crystal  symmetry  case  method  remark  result
gas-phase dissociation Zr(OMe)4 → Zr(OMe)3 + OCH3  -  -  PBE0-D3(BJ)//ωB97X-D3(BJ)  not checked against measurements  dissociation energy at 0 K 4.64 eV
gas-phase dissociative electron attachment e⁻ + GeMe2(SiH3) → GeMe2⁻ + SiH3  -  -  CCSD(T)//ωB97X-D3(BJ)  not checked against measurements  thermochemical onset at 0 K 1.37 eV
polar orthorhombic (Pca21) ZrO2 with Er on 6.25% of the cation sites and compensating vacancies on 1.56% of the O sites  -  (111) film at +2% biaxial strain, one quasi-random Zr30Er2O63 cell, single domain, axis 1 the long one and 3 along the polarization as counted from fluorite  r²SCAN  not checked against measurements  piezoelectric stress constant e33 -1.39 C/m2; piezoelectric stress constant e31 -2.67 C/m2; piezoelectric stress constant e32 -2.21 C/m2; piezoelectric stress constant e15 -0.38 C/m2; piezoelectric stress constant e24 0.77 C/m2
the reactant complex of the gas-phase abstraction Pt(CH3)3Cp + OH → Pt(CH2)(CH3)2Cp + H2O  -  doublet  ωB97X-D3(BJ)  -  interatomic distance R(C-H) for the bond cleaved during the reaction 1.10 Å; Mayer bond order for the carbon–hydrogen bond that undergoes cleavage in the reaction 0.95; r_O–H (bond formed during the reaction) 2.77 Å; O-H MBO (bond formed on reaction) 0.00
amorphous InGaZnO4 (a-InGaZnO4)  -  In atom (neighbours O at 2.05, 2.11, 2.15, 2.17 and 2.20 Å; nearest metal Zn at 3.01 Å; 2.26 Å from the defect) at an O vacancy (charge +2; the missing O was bonded to 2 In, 1 Ga and 1 Zn; nearest metals In at 2.3 Å, In at 2.3 Å, Zn at 2.5 Å, Ga at 2.9 Å and Ga at 3.2 Å)  r²SCAN ΔSCF  not checked against measurements; a learned potential made the glass; without the cell's charged background, about 0.2 eV higher per unit of positive charge  In 3d binding energy relative to the average for indium in the defect-free film 0.46 eV
titanium mononitride  #225  under equibiaxial tensile strain in the (100) plane, relaxed along the normal  r²SCAN  not checked against measurements; approximate; only a few wavevectors were tested  σ_true at first loss of stability (by phonon softening) 26.8 GPa; critical biaxial engineering strain ε_c for the first instability 5.6 %
O-vacancy defect near the interface of an amorphous HfO2 film on amorphous InGa3Zn2O8  -  interface 1, depth 5.0 Å into a-InGa3Zn2O8, CN(Ga) = 2, CN(Zn) = 1  r²SCAN  one site in one model; one charge is only metastable; includes a wider rearrangement of the stack; a lower structure may be missing; the same calculation in HSE06 missed its lab check  E_t − E_v (+2/+1), a-InGa3Zn2O8 3.61 eV
the gas-phase dissociative electron attachment e⁻ + Sn(NMe2)3 → Sn(NMe2)2⁻ + NMe2  -  -  B2GP-PLYP-D3(BJ)//ωB97X-D3(BJ)  not checked against measurements  thermochemical onset at 0 K 0.39 eV